Calculated properties

We ran MS0 on Sc₅MnPd₄ (space group No. 123) (collinear AFM, moments changing sign from one (110) plane to the next) and found that its calculated band gap is 0.00 eV.

We ran PBEsol+DMFT on HfCr₄In₃ (space group No. 123) and found that its calculated band gap is 0.00 eV.

We ran CAM-B3LYP on Te₂O₂SeS (space group No. 6) (ε_biax = +1% in the (001) plane) and found that its calculated band gap is 4.84 eV.

We ran HSE06+D3(BJ) on C₂₈H₂₀N₂O₄ (space group No. 15) (3 GPa) and found that its calculated band gap is 1.36 eV.

We ran SCAN on VNi₃Si₂ (space group No. 187) and found that its calculated band gap is 0.00 eV.

We ran TPSS on YO₂ (space group No. 12) and found that its calculated band gap is 3.94 eV.

We ran vdW-DF2 on Au₆Sn₂Bi₃Sb (space group No. 38) (uniaxial [001] strain of +1.6%) and found that its calculated band gap is 0.00 eV.

When Ga₃Al₂P₃As₂ (space group No. 160) is calculated with HSE06 hybrid DFT, the calculated band gap is 1.97 eV.

When Nb2MnFeIr2Al2 (space group P-4m2) (+1.5% biaxial strain in the (001) plane) is calculated with HISS (remark: doubtful: the cells may be in different spin or electronic states, so their differences needn't come from the stated change), the calculated band gap is 0.00 eV.

We ran r2SCAN meta-GGA on Hf₂NbGa (space group No. 63) and found that its calculated band gap is 0.00 eV.

We ran TASK on LiAuAl2Se4 (space group I-42m) and found that its calculated band gap is 2.70 eV.

We ran GGA-PBEsol on CoNiGeSi (space group Pm) (+1% biaxial strain in the (001) plane) and found that its calculated band gap is 0.00 eV.